{"formula": "low-density non-crystalline InGaZnO₄ (mass density 4.75 g/cm³)", "case": "O atom (bonded to 1 Ga and 2 Zn at 1.81 to 1.91 Å), melt-quench model no. 1, without defects", "xc": "r²SCAN", "remark": "such values missed their lab check; a learned potential made the glass", "C_Q(¹⁷O) [MHz]": 5.60, "ηQ": 0.48}